compound	space group	system	functional	remark	result
palladium selenite	#11	substitutional Er impurity at the Pd site	r2SCAN+rVV10 with HSE06 band edges	further charges may be stable	N$_{unpaired}$ (excluding 4f, q = +1) 0.00; N$_{unpaired}$ (excluding 4f, q = 0) 1
2H-WS$_{2}$	-	chlorine-nitrogen pair (ClS–NS)	HSE06 hybrid DFT	-	net spin moment at charge 0 0 Bohr magnetons
BiCuOSe	P4/nmm	(101) surface, ending in Bi over CuO, from the bulk band edges	r2SCAN meta-GGA	-	E$_{vac}$ − E$_{VBM}$ 3.80 eV
tetragonal YAg$_{2}$Si$_{2}$	#139	Sr as a dilute alloying solute	r2SCAN meta-GGA	it replaces Y; with a chemical potential of -2.1 eV for the replaced atom	impurity solution energy relative to its pure element -1.46 eV
rhombohedral ordered HgSe$_{0.8}$S$_{0.2}$ (11$\bar{2}$0)	#160	Hg$_{5}$Se$_{4}$S-terminated, with Hg$_{5}$Se$_{4}$S beneath	r2SCAN+rVV10	-	γ$_{surf}$ 0.31 J/m²
La(CN2)Cl	P21/m	S on N's site, site 2e at 0.12 0.25 0.88	r2SCAN with HSE06 band edges	-	transition level ε(1+/1-) measured from the VBM 2.99 eV; transition level ε(1+/1-) measured down from the CBM 1.67 eV
Ba2Mg12Al5	R-3m	Al and Mg on each other's sites, charge: 0	r2SCAN meta-GGA	-	site-exchange energy for two neighboring atoms -0.21 eV
monoclinic Y$_{2}$MgVO$_{6}$ (010)	#14	terminated by 2 O, with Y beneath	r2SCAN+U	-	occupied surface-state level above the bulk VBM 0.39 eV; scalar surface stress ½ Tr f (positive if tensile) 0.6 N/m